Simulation summary

We ran r²SCAN on the (110) surface plane of Zn2As2O7 (C2/m, No. 12) and found that its adsorption energy of intact H2 (r²SCAN) is -0.12 eV.